Calculations on a 2D form of Mo₃Se₄S₂ with r2SCAN+rVV10 yield an electron affinity of 4.1 eV.
With PBE+D3(BJ), we obtain for a sheet of InGaSSe (space group R3m) (1 layer) an electron affinity of 4.5 eV.